## GeInSbSe4 (space group R3m)
LDA (VWN) results
density of states within about 0.2 eV of the Fermi level: 0.372 states/eV per atom

## Pt2Ni2Ga3Al3 (space group Pm), +1.5% biaxial strain in the (001) plane
GGA-PBE results
density of states within about 0.2 eV of the Fermi level: 0.230 states/eV per atom
energy relative to the unstrained cell: 5.114 meV/atom
mean in-plane stress, positive in tension: 3.498 GPa

## Ti2CoCu (space group P4/mmm), +1% biaxial strain in the (100) plane
GGA-PBE results
density of states within about 0.2 eV of the Fermi level: 1.209 states/eV per atom
spin polarisation near the Fermi level: 9.65 %
largest spin moment on one atom: 0.774 μB
energy relative to the unstrained cell: 1.163 meV/atom
mean in-plane stress, positive in tension: 1.325 GPa

## rock-salt InN (space group Fm-3m), +1.5% biaxial strain in the (001) plane
LDA results
remark: doubtful
density of states within about 0.2 eV of the Fermi level: 0.021 states/eV per atom

## Au2In3Ag (space group R3m)
PW91 results
density of states within about 0.2 eV of the Fermi level: 0.330 states/eV per atom

## Ta2Se5 (space group Cmmm), at 1 GPa
GGA-PBE results
remark: doubtful: the average over energy may be far from the value at the Fermi level itself, and can even change the other way
density of states within about 0.2 eV of the Fermi level: 0.592 states/eV per atom

## HfRhGe (space group P-62m), -3% biaxial strain in the (0001) plane
SCAN results
density of states within about 0.2 eV of the Fermi level: 0.462 states/eV per atom

## In2AuSb3 (space group P-3m1)
SCAN results
density of states within about 0.2 eV of the Fermi level: 0.518 states/eV per atom